First-principles data

We ran hybrid DFT (HSE06) on interstitial N adjacent to an Y dopant on an Al site in wurtzite aluminum nitride (P6_3mc, #186) (charge 0, spin 1/2, about Cs symmetry, nucleus: Al with 4 N at 1.85 to 1.90 Å, 4.41 Å from the atom with the most spin, mean of 2 alike) and found that its quadrupole coupling eQVzz/h of ²⁷Al is 2.77 MHz, its field-gradient asymmetry η is 0.79, its net spin on the atom (in its Voronoi cell) is 0.001 electrons and its net p spin on the atom (in its PAW sphere) is 0.001 electrons.
When an interstitial Rh atom in corundum (alumina) (charge +2, spin 1/2, about Ci symmetry, nucleus: Al with 6 O at 1.80 to 2.09 Å and 1 Rh at 2.27 Å, 2.27 Å from the atom with the most spin, mean of 2 alike) is calculated with hybrid DFT (HSE06), the quadrupole coupling eQVzz/h of ²⁷Al is -3.13 MHz, the field-gradient asymmetry η is 0.06, the net spin on the atom (in its Voronoi cell) is -0.005 electrons, the net s spin on the atom (in its PAW sphere) is -0.001 electrons, the net p spin on the atom (in its PAW sphere) is -0.002 electrons and the net d spin on the atom (in its PAW sphere) is -0.001 electrons.
When Al on Si's site next to Al on Si's site in Si2N2O (Cmc21) (charge +1, spin 3/2, about C1 symmetry, nucleus: Al with 1 O at 1.67 Å and 3 N at 1.79 to 1.89 Å, part of the defect, 1.88 Å from the atom with the most spin) is calculated with DD-PBE0 on HSE06 geometries, the quadrupole coupling eQVzz/h of ²⁷Al is -11.3 MHz and the net spin on the atom (in its Voronoi cell) is -0.003 electrons.